With r2SCAN+rVV10, we obtain for KBaP in Pnma (temperature: 300) a lattice thermal conductivity along c at 300 K by the Boltzmann equation in r2SCAN of 1.17 W/(m K).